First-principles data

Crystal, Symmetry, System, Method, Remark, Result
V3B4, Immm, "(101) top surface, current in that plane and perpendicular to [010], single crystal with fully diffuse surfaces", r2SCAN + a Boltzmann size-effect model, not checked against measurements; its bulk resistivity comes from a calculation that missed its lab check, "ρ(295 K) of a square wire, w = h = 5 nm 30.0 uOhm cm; ρ(295 K) of a square wire, w = h = 10 nm 19.9 uOhm cm; ρ(295 K) of a square wire, w = h = 20 nm 15.0 uOhm cm"
"NH_ads → H_ads + N_ads on CoSi(100), Co/Si-terminated", -, -, RPBE//rev-vdW-DF2, -, activation energy from the adsorbed reactant 1.49 eV
elementary step SiHBr2* + * → SiHBr* + Br* on tetragonal MoSi2(112) with Si termination, -, -, rev-vdW-DF2, not checked against measurements, "energy change of the surface reaction, each species adsorbed on its own -0.43 eV"
"surface reaction SiHF_ad → SiH_ad + F_ad on Si-precovered, Si-terminated C54-TiSi2(111) (17.6 Si_ad nm⁻²)", -, 1.36 nm² cell, optB88-vdW//rev-vdW-DF2, not checked against measurements; the surface itself rearranges; the layer rearranges into a lower form than its reference; an adsorbed state may be short-lived; the layer has a lower arrangement that the search missed; the search may have missed a lower arrangement of the layer, "energy change of the surface reaction, each species adsorbed on its own 0.09 eV"
H interstitial in 4:2:3 (In:Ga:Zn) amorphous In-Ga-Zn oxide, -, "charge -1, as a hydroxyl whose O is bonded to In at 2.11 Å, Zn at 2.17 Å, In at 2.27 Å, with the next O 1.64 Å from H", r2SCAN, a learned potential made the glass; this method's wavenumbers just missed their lab check, harmonic wavenumber of the O–H stretching mode 2958 cm⁻¹; bond length d(O-H) 1.003 Å; QTAIM charge of H 0.63 e
amorphous In-Ga-Zn oxide (In:Ga:Zn = 3:1:1), -, "O atom (bonded to 3 In at 2.07 to 2.08 Å), defect-free, quenched sample 2", HSE06 on r2SCAN geometries, such values missed their lab check; a learned potential made the glass, ¹⁷O quadrupolar coupling constant C_Q 5.30 MHz
amorphous phase of In-Ga-Zn-O with 4:1:1 cation stoichiometry, -, "In atom (bonded to 5 O at 2.05 to 2.26 Å), defect-free, quenched sample 2", LAK on r2SCAN geometries, "such values missed their lab check, which had only other elements; a learned potential made the glass", ¹¹⁵In NQCC (C_Q) -355 MHz
Ge-Ge bond cleavage in GeH2F-GeH3 (a cluster model of germanium) by HF2⁻ in aqueous solution, -, "3 further explicit waters, etchant at 1 mol/L, associative path", PBE0-D3(BJ)/SMD//B3LYP-D4, this method missed its lab check; ωB97M-V's barriers for Ge and SiGe are far above those from measured etch rates, "ΔG‡(25 °C, largest rise from reactants or any earlier minimum) 135.4 kJ mol⁻¹; log10 of the per-bond transition state theory rate in s⁻¹ at 25 °C in 1 M etchant -10.9"
Mo(110) clean surface, -, "reaction Et* + H* → C2H6 (ligand's removal by adsorbed hydrogen; following C2H6 → Et* + H*), 1.12 nm² cell", r2SCAN+rVV10, not checked against measurements, E_act 1.53 eV; reverse barrier from the adsorbed products 0.63 eV
gas-phase ion-pair formation e⁻ + HfCl3(SMe) → HfCl2(SMe)⁺ (rearranged) + Cl⁻ + e⁻, -, -, r2SCAN-D4//ωB97X-D3(BJ), not checked against measurements, thermodynamic threshold (T = 0 K) 8.92 eV
the reaction AlH2(CH2CHCH2)* → AlH(CH2CHCH2)* + H* on Al/Ni-terminated NiAl(110), -, -, rev-vdW-DF2, this method missed its lab check, activation energy from the adsorbed reactant 0.09 eV; saddle-point energy with respect to the gaseous reactant -2.03 eV
amorphous phase of In-Ga-Zn-O with 2:1:1 cation stoichiometry, -, "O atom (bonded to 1 In and 2 Ga; 2.43 Å from the defect) at interstitial H (charge -1; as a hydroxyl; nearest metals Ga at 2.4 Å, Ga at 2.7 Å, In at 2.7 Å, Ga at 2.8 Å and Ga at 3.1 Å)", r2SCAN, "such values missed their lab check; a learned potential made the glass; the structure isn't a minimum in HSE06; it may ionize in a larger cell; metals trap two of the electrons, and in HSE06 such forms are almost never as stable as charge +1", ¹⁷O quadrupolar coupling constant C_Q 5.07 MHz; quadrupolar asymmetry parameter ηQ 0.85
the gas-phase reaction MoOCl4 + SiF(OSiH3)3 → MoOCl3F + SiCl(OSiH3)3, -, second reactant: a molecular model of a fluoride; surface modeled: silica, PBE0-D3(BJ)//ωB97X-D3(BJ), not checked against measurements, activation enthalpy at 298 K relative to the separated reactants on the singlet surface 83.4 kJ mol⁻¹
Si(100)-(2×1) with Cl-Si-Si-Cl surface dimers (one Cl per dimer atom), -, "reaction Cl* + AsH3 → AsH2* + HCl, 1.18 nm² cell", ωB97M-V//r2SCAN+rVV10, not checked against measurements; the gaseous product is hardly bound there, reaction energy from the separated reactants to the adsorbed products 0.41 eV
an isolated pair of neutral Li atoms, -, "lowest electronic state found, relative to the separate atoms", scalar-relativistic ωB97M-V, not checked against measurements, energy relative to the separated atoms at R = 0.6 Å 28.84 eV; energy relative to the separated atoms at R = 0.7 Å 18.24 eV; energy relative to the separated atoms at R = 0.8 Å 12.16 eV; energy relative to the separated atoms at R = 0.9 Å 8.565 eV; energy relative to the separated atoms at R = 1 Å 6.336 eV; energy relative to the separated atoms at R = 1.1 Å 4.850 eV
"atomic Cl adsorbed on chlorinated α-Al2O3(0001), with 5.1 terminal Cl and 5.1 bridging OH per nm²", -, coverage 0.73 per nm², r2SCAN+rVV10, -, "min d(Cl–Cl) (adsorbate–substrate) 2.69 Å; min. d(H···Cl), H-bond with surface O-H as the donor 1.95 Å"
gas-phase reaction W(iPr)Cl5 → WCl5 + iPr, -, -, PBE0-D3(BJ), spin-orbit coupling is treated only roughly, "DH_298 (bond dissociation enthalpy) 72.9 kJ mol⁻¹; entropy of reaction, ΔS_rxn (T = 298 K, P = 1 bar) 195 J/(mol K)"
a-SiO2 slab with 4.1 surface OH per nm², -, "inhibitor layer of 2,2,6,6-tetramethyl-3,5-heptanedione (enol) (bound by Hthd + OH* → C11H19O2* + H2O), 1.45 nm² cell", r2SCAN+rVV10, this method missed its lab check on layers' densities and losses; one patch of a glass that a learned potential made; the slab has a lower form, coverage-dependent reaction energy per added molecule (0 to 0.7 molecules per nm²) -0.27 eV
isolated Ba⁰–W⁰ atom pair, -, "lowest electronic state found, classical scattering by the repulsive part of the potential, by centre-of-mass energy", scalar-relativistic r2SCAN, not checked against measurements, elastic momentum-transfer cross section Qm at 100 eV 5.74 Å²; elastic momentum-transfer cross section Qm at 300 eV 3.76 Å²; elastic momentum-transfer cross section Qm at 1000 eV 2.17 Å²; elastic momentum-transfer cross section Qm at 3000 eV 1.22 Å²
clean Pt(111) surface, -, "one impact of a neutral 4 eV Xe atom, incident at 45° from the normal, on a line that passes 0.94 Å from Pt at the top and 1.90 Å from Pt at the top, slab at 0 K", r2SCAN molecular dynamics, "the total energy wasn't well conserved; one trajectory, not a mean", largest kinetic energy acquired by a recoiling Pt atom of the target 0.35 eV
"Sc-doped wurtzite GaN with Sc on 50% of cation sites, confined to alternate (0001) planes", -, "stress-free, Ga24Sc24N48 cell, single domain", r2SCAN+rVV10, this method missed its lab check, "piezoelectric tensor component d33 14.7 pm/V; piezoelectric tensor component d31 -5.7 pm/V; piezoelectric tensor component d15 -5.2 pm/V; substrate-clamped piezoelectric response d33,f along c 7.93 pm/V"
ZrN, Fm-3m, "F trapped at a vacancy of N, F next to 6 Zr, including the vacancy's formation, F taken from HF with release of H2, removed N referred to the pure element", r2SCAN+rVV10 on rescaled r2SCAN geometries, not checked against measurements, E_sol (no ZPE) 3.18 eV; dissolution energy with r2SCAN zero-point correction 3.11 eV
gas-phase reaction SnMe3(tBu) → SnMe3 + tBu, -, -, ωB97M-V//PBE0-D3(BJ), -, DH_298 (bond dissociation enthalpy) 252.5 kJ mol⁻¹; ΔGr at 298 K and 1 bar 193 kJ mol⁻¹; ΔGr at 500 K and 1 bar 152 kJ mol⁻¹; ΔGr at 700 K and 1 bar 111 kJ mol⁻¹
CH3N* dissociation to CH3* + N* on Si-terminated IrSi(011) (cell axes ordered b < a < c), -, -, harmonic transition-state theory on rev-vdW-DF2, this method missed its lab check on barriers, "log10 of the rate constant of the forward reaction in s⁻¹ at 200 °C -8.3; log10 of the rate constant of the forward reaction in s⁻¹ at 300 °C -4.5; log10 of the rate constant of the forward reaction in s⁻¹ at 400 °C -1.9; log10 of the reverse rate constant in s⁻¹ at 300 °C, per site at unit coverages -4.7"
gas-phase dissociative electron attachment e⁻ + tmeda → CH3NCH2CH2N(CH3)2 + CH3⁻, -, parent molecule: tetramethylethylenediamine, PBE0-D3(BJ)//ωB97X-D3(BJ), not checked against measurements, thermodynamic threshold (T = 0 K) 3.20 eV
gaseous Br2, -, name: bromine, ωB97M-V//ωB97X-D3(BJ), -, Br 4p AO contribution to the ionized MO (vertical ionization) 100 %; rms radius of the hole orbital for vertical ionization 1.7 Å
"hydroxylated monoclinic ZrO2(-111), with 2.3 terminal OH, 2.3 bridging OH and 2.3 H2O per nm²", -, "reaction O-H* + GaMe3 → O-GaMe2* + CH4 (first ligand exchange), 1.33 nm² cell", rev-vdW-DF2//r2SCAN+rVV10, not checked against measurements; other bonds change too, precursor-state adsorption energy before reaction (negative = bound) -0.82 eV
CH3C(O)CC(CH3)O adsorbed on RhAl(110) exposing both Al and Rh atoms, -, -, RPBE//rev-vdW-DF2, the same calculation in rev-vdW-DF2 missed its lab check, "formation energy relative to CH4(g), H2O(g) and H2(g) 6.39 eV"
gas-phase dissociative ionization e⁻ + Ru(C2Me2)(CO)4 → Ru(CO)4⁺ + MeC≡CMe + 2 e⁻, -, C2Me2: 2-butyne, PBE0-D3(BJ)//ωB97X-D3(BJ), not checked against measurements, thermodynamic threshold (T = 0 K) 8.58 eV
the transition state of the gas-phase oxygen transfer Ru(PhEt) + N2O → RuO(PhEt) + N2, -, "triplet path, step 2 of 2; PhEt: ethylbenzene", ωB97X-D3(BJ), -, magnitude of the imaginary vibrational frequency 618 cm⁻¹; r(Ru–N) for the extra bond linking the two reactants 2.24 Å; Mayer bond order of the additional Ru–N bond between the two reactants 0.38; Hirshfeld fragment charge (first reactant) 0.36 e; total spin population on the atoms of the first reactant 1.03
gaseous HfCl4(C2H4)⁺, -, "doublet, in loosely held pieces, cation of: tetrachloro(ethylene)hafnium", ωB97X-D3(BJ), DFT may falsely share the charge between the ion's pieces, Hf partial atomic charge (Hirshfeld) 0.72 e; lowest Cl Hirshfeld atomic charge -0.12 e; maximum Hirshfeld partial charge among the Cl atoms 0.01 e; unpaired spin population on hafnium from Hirshfeld analysis 0.02; lowest Hirshfeld spin population on a single Cl atom 0.00; maximum Hirshfeld atomic spin population for Cl 0.23
Ga in place of one Ta atom 4.0 Å below the Al-terminated Al3Ta(110) surface, -, Ga relaxes off the site, BEEF-vdW on rescaled rev-vdW-DF2 geometries, the same calculation in rev-vdW-DF2 missed its lab check on pure metals, "substitutional incorporation energy (Ga source: gaseous GaH3 minus 3/2 H2, Ta sink: crystalline Ta) 0.72 eV"